First-principles data

| Crystal | Space group | Theory | Result |
|---|---|---|---|
| BaLaI5 | No. 11 | r2SCAN+rVV10 | nearest-neighbour bond length d(La–I) 3.16 Å; nearest-neighbour bond length d(Ba–I) 3.40 Å |
| MgZnSn | No. 216 | r2SCAN | nearest-neighbour bond length d(Mg–Zn) 2.76 Å; nearest-neighbour bond length d(Zn–Sn) 2.76 Å |
| CuMnRhO6 | P-31c | r2SCAN | nearest-neighbour bond length d(Mn–O) 1.87 Å; nearest-neighbour bond length d(Rh–O) 1.94 Å; nearest-neighbour bond length d(Cu–O) 2.01 Å |
| Pa2CHTe2 | No. 72 | r2SCAN | nearest-neighbour bond length d(Pa–C) 2.31 Å; nearest-neighbour bond length d(Pa–H) 2.48 Å; nearest-neighbour bond length d(Pa–Te) 3.16 Å |